Computed values

alpha-quartz SiO2 (space group P3221), Au on Si's site, in its lowest form at each charge by HSEsol (remark: depends on the cell's size; not checked against measurements) → pressure coefficient of the transition level's height above the valence band (0/-1) 92 meV/GPa, pressure coefficient of the transition level's depth below the conduction band (0/-1) 12 meV/GPa